Simulation summary

ωB97X-D3(BJ) gives gaseous TeO2(OH) (name: hydroxodioxotellurium) a length of the shortest bond between central Te and ligand O of 1.774 angstrom, a longest Te(center)–O(ligand) distance of 1.934 angstrom, a θ_min(O–Te–O) of 98 degrees and a maximum bond angle θ(O-Te-O) of 101 degrees. ωB97X-D3(BJ) predicts that gaseous TeO(OH)2 (name: dihydroxooxotellurium) has a length of the shortest bond between central Te and ligand O of 1.773 angstrom, a longest Te(center)–O(ligand) distance of 1.920 angstrom, a θ_min(O–Te–O) of 98 degrees and a maximum bond angle θ(O-Te-O) of 101 degrees. ωB97X-D3(BJ) gives gaseous Te(OH)(OEt)⁺ (doublet, cation of: ethoxo(hydroxo)tellurium) a length of the shortest bond between central Te and ligand O of 1.853 angstrom, a longest Te(center)–O(ligand) distance of 1.888 angstrom and an O–Te–O valence angle of 98 degrees. ωB97X-D3(BJ) gives gaseous TeO(OH)2⁺ (doublet, cation of: dihydroxooxotellurium) a length of the shortest bond between central Te and ligand O of 1.852 angstrom, a longest Te(center)–O(ligand) distance of 1.909 angstrom, a θ_min(O–Te–O) of 94 degrees and a maximum bond angle θ(O-Te-O) of 102 degrees.